crystal, space group, functional, rate of change of the band gap with pressure [meV/GPa], calculated dE_g/d ln V [eV], calculated rate of change of the minimum vertical gap with the natural logarithm of volume [eV], bulk modulus −V(∂P/∂V) [GPa], expt.
triclinic NaZnHP₂O₇, "P1̄, triclinic", r2SCAN, 66.4, -4.27, -4.56, 64.2, -
Se, C2221, r2SCAN+rVV10, -296, 3.94, 0.58, 13.3, "Se (P3121): pressure slope of the gap -200 meV/GPa; Se (phase not stated): bulk modulus 9.1 GPa (298 K, isothermal)"